| crystal | space group | case | method | remark | result |
|---|---|---|---|---|---|
| Pca2_1 ZrO₂ (011) slab in vacuum (6 cation layers) | - | polarization along c, 1 F⁻ adsorbed on the positive surface and 1 O replaced by F on the negative surface per 38 Å² cell | one-shot HSE06 on r²SCAN+rVV10 orbitals and geometries | this method missed its lab check; the k-mesh can miss a band edge | ionisation energy (from the bulk band edge, polarization's positive face) 9.21 eV; ionisation energy (from the bulk band edge, polarization's negative face) 7.35 eV |
| OH-terminated amorphous Ta₂O₅ (4.7 OH nm⁻²) | - | band of the bend of OH bonded to two Ta (the higher in wavenumber of 2 such; one mode per cell), slab model with a cell area of 1.3 nm² | r²SCAN+rVV10 | not checked against measurements; one small patch, and a learned potential made the glass | infrared intensity (per cell, field normal to the surface) 6.1 km/mol |
| gas-phase reaction BBr3(NMe3) → BBr3 + NMe3 | - | - | CCSD(T)//PBE0-D3(BJ) | - | bond dissociation enthalpy at 298 K 148.0 kJ/mol |
| C_ad on Al₃Sc(111) (mixed Al/Sc termination) | - | lowest-energy site at a coverage of 1.1 C/nm² | rev-vdW-DF2 | this method missed its lab check on pure metals | adsorption energy (C taken from gaseous CH4 minus 2 H2, negative if exothermic) 1.86 eV |
| non-polar orthorhombic (Pbcn) HfO2 with Ga on 12.5% of the cation sites and Ta on 12.5% of the cation sites | - | stress-free, one quasi-random Hf24Ga4Ta4O64 cell | HSE06 on r²SCAN+rVV10 geometries | not checked against measurements | highest filled level relative to the polar Pca21 phase's (aligned at the anions) -0.29 eV; lowest empty level relative to the polar Pca21 phase's (aligned at the anions) -0.17 eV |
| HCOO/Cu(111) adsorption system | - | - | RPBE//rev-vdW-DF2 | the same calculation in rev-vdW-DF2 missed its lab check | formation energy (against H2O(g), CH4(g) and H2(g)) 2.17 eV |
| the gas-phase dissociative ionization e⁻ + InH3(PH3) → InH2(PH3) + H⁺ + 2 e⁻ | - | - | B2GP-PLYP-D3(BJ)//ωB97X-D3(BJ) | not checked against measurements | thermochemical threshold energy at 0 K 16.60 eV |
| gaseous HfCl(NH3)⁺ | - | singlet, cation of: amminechlorohafnium | ωB97X-D3(BJ) | - | Hf-Cl distance 2.256 Å; Hf-N distance 2.319 Å; Cl-Hf-N angle 156 degrees |
| Mo substituting for Ta in amorphous Ta₄N₅ | - | average over sites | DFT (r2SCAN) | not checked against measurements; a learned potential made the glass | substitution energy (against bulk Mo and bulk Ta) 1.32 eV |
| monoclinic HfO2 | P21/c | vacancy of Hf next to interstitial H, charge -1, at a 3-fold site of O, C1 symmetry, local vibrational mode: the 2nd highest of 3, shared by the defect's O and H | RPBE at r²SCAN's lattice | its lab check passed, but had no case like this; the structure may be metastable in r2SCAN; the structure changed as it relaxed | harmonic wavenumber 883 cm-1 |
| benzene adsorbed on Si(100)-(2×1), with one OH and one H on each dimer, and every OH on the same side of the row | - | intact molecule, surface coverage 0.85 nm^-2 | HSE06-D3//r²SCAN+rVV10 | not checked against measurements | adsorption energy (negative if bound) -0.45 eV |
| a vacancy of O at the 180° domain wall on (110) in polar orthorhombic (Pca21) Hf0.5Zr0.5O2 | - | with the tetragonal pattern reversed and the polar layers in register, cations ordered in planes that alternate along c, charge +2, defect at (0.25, 0.75, 0.25) of the non-polar parent's cell, 3-fold O site, one defect per 74 Å² of wall, wall moving with oxygen crossing the cation plane | PBEsol on r²SCAN+rVV10 geometries | not checked against measurements; depends on the cell's width; a lower path may be missing; uncorrected for its images' field, which can attract the wall | barrier for the wall to step through the defect (easier direction) 0.246 eV; barrier for the wall to step through the defect (harder direction) 1.059 eV; highest overall climb for the wall to pass the defect (easier direction) 1.022 eV; highest overall climb for the wall to pass the defect (harder direction) 1.059 eV |
| alpha-quartz SiO₂ | - | S_O defect, charge +1, spin 1/2, about C1 symmetry, nucleus: S with 2 Si at 2.17 to 2.18 Å, part of the defect and with the most spin | r²SCAN on HSE06 geometries | - | quadrupole coupling eQVzz/h of ³³S -30.5 MHz; net spin on the atom (in its Voronoi cell) 0.789 electrons |
| hexafluorobutadiene adsorbed on bare Ir(111) | - | intact molecule, surface coverage 0.98 nm^-2 | rev-vdW-DF2 | the same calculation in r2SCAN+rVV10 missed its lab check | adsorption energy (negative if bound) -2.97 eV |
| P-4m2 phase of Si₃Ge with antimony substituted for 2.08% of its germanium atoms (2.5×10²⁰ dopants per cm³) | - | periodically doped ordered alloy, neutral dopants in the -42m-symmetric configuration, cell held at the pristine r2SCAN size and shape | DFT (r2SCAN) | not checked against measurements | mean nearest-neighbor distance of Sb 2.566 Å; displacement of Sb from the lattice site 0.00 Å; mean nearest-neighbor distance of the replaced atom in the undoped host 2.396 Å |
| MoNi3 | Pmmn | r2SCAN structure, axes a < c < b | r²SCAN + Boltzmann transport with a constant mean free path | not checked against measurements | transverse orbital magnetoresistance Δρ/ρ (averaged over three axes, with field times mean free path at 100 T nm) 0.97 %; transverse orbital magnetoresistance Δρ/ρ (averaged over three axes, with field times mean free path at 1000 T nm) 29 %; longitudinal orbital magnetoresistance Δρ/ρ (averaged over three axes, with field times mean free path at 100 T nm) 0.41 %; longitudinal orbital magnetoresistance Δρ/ρ (averaged over three axes, with field times mean free path at 1000 T nm) 13 % |
| low-density a-InGaZnO₄ (ρ = 5.53 g/cm³) | - | O atom (neighbours Zn at 1.88 Å (which has 4 O), In at 2.07 Å (4 O), In at 2.18 Å (5 O); 3.01 Å from the defect) at an O vacancy holding one H (charge 0; as H on metal; the missing O was bonded to 4 In; nearest metals In at 2.1 Å, In at 2.2 Å, In at 2.6 Å, In at 2.7 Å and Ga at 3.6 Å) | DFT (r2SCAN) | not checked against measurements; a learned potential made the glass; this form is never the stable one in HSE06 | isotropic ¹⁷O hyperfine coupling -27.4 MHz; principal ¹⁷O hyperfine value (smallest in size) -16.3 MHz; principal ¹⁷O hyperfine value (middle in size) -16.7 MHz; principal ¹⁷O hyperfine value (largest in size) -49.1 MHz |
| pristine Mo(110) | - | reaction benzotriazole → C6H5N3* (with its ring open), 1.12 nm² periodic slab model | r²SCAN+rVV10 | - | N-N distance at the transition state (a bond that the reaction breaks) 1.85 Å; lower bound on the transition state's imaginary frequency 461 cm-1; zero-point correction to the transition-state energy (relative to the separated reactants) -0.19 eV |
| SiO₂/Si(110) | - | Si dangling bond (backed by three Si, a centre of the Pb family) near the interface, 0.9 Å into the Si from interface 1, total charge 0, reaction: Si• + H2O → Si-OH + H | LC-ωPBE | one path at one site in one model; the bonds that change differ from those named; the released atom ends up bonded, not free; not checked against measurements | energy of the transition state relative to the neutral dangling bond alone and H2O in the gas 1.09 eV; energy of the final state relative to the neutral dangling bond alone and H2O in the gas -0.05 eV |
| gas-phase DEA channel RuBr₂(CO)₄ + e⁻ → RuBr₂(CO)₃⁻ + CO | - | - | B2GP-PLYP-D3(BJ)//ωB97X-D3(BJ) | not checked against measurements | thermochemical threshold energy at 0 K -1.66 eV |
| RhAl intermetallic | Pm-3m | unsupported 0.21-nm-thick nanosheet with (110) faces, made, thickness 1 ML, temperature 300 K, current direction [1-10] | RPBE on rescaled r²SCAN geometries | not checked against measurements | ballistic conductance per width 3.21 G₀/nm; ballistic conductance per cross-sectional area 1.16 ×10¹⁵ S/m²; ratio to the bulk's ballistic conductance per area 2.78; ratio to the bulk's conductivity (at the same constant relaxation time) 2.52; share of the ballistic conductance in the majority spin channel 49 % |
| m-HfO₂(001) on a-SiO₂ | - | interstitial H (charge +1; 2.2 Å into the amorphous SiO2 from the interface; nearest its centre are H at 0.0 Å, O at 1.0 Å and O at 2.1 Å) in a stack | PBEsol on HSE06 geometries | atoms' shifts narrowly missed their lab check; one small model of the interface; includes a wider rearrangement of the stack | initial-state O 1s binding-energy shift caused by the defect (one atom 3.0 Å from the defect's centre, the lower in value of 2 sorts there) 0.21 eV; initial-state O 1s binding-energy shift caused by the defect (one atom 3.0 Å from the defect's centre, the higher in value of 2 sorts there) 1.52 eV; initial-state O 1s binding-energy shift caused by the defect (mean over 2 atoms 3.1 Å from the defect's centre) 0.39 eV; initial-state Si 2p binding-energy shift caused by the defect (one atom 3.3 Å from the defect's centre) 0.34 eV; initial-state O 1s binding-energy shift caused by the defect (one atom 3.4 Å from the defect's centre) 0.08 eV; initial-state Hf 4f binding-energy shift caused by the defect (one atom 3.5 Å from the defect's centre) 0.75 eV |
| the gas-phase reaction CF2CCHC(CF2)OH → CF2CCCCF2 + H2O | - | - | PBE0-D3(BJ) | - | magnitude of the transition state's imaginary frequency 510 cm-1; C-H distance in the transition state (breaking bond) 1.878 Å; C-O distance in the transition state (breaking bond) 1.575 Å; O-H distance in the transition state (forming bond) 1.034 Å |
| the reaction CH3CH2C(O)CHCHCHCH* → CH3CHC(O)CHCHCHCH* + H* on Rh(111) | - | - | RPBE//rev-vdW-DF2 | not checked against measurements | reaction energy (each species adsorbed separately) -0.08 eV |